Simulation summary

r2SCAN+D3(BJ) predicts that ZnInGaSe2STe (space group P1, No. 1) (remark: doubtful: it includes the strain energy of another functional's geometry) has an energy of mixing from ZnInGaSe3Te and ZnInGaS3Te in the P1 structure of 1.781 meV/atom.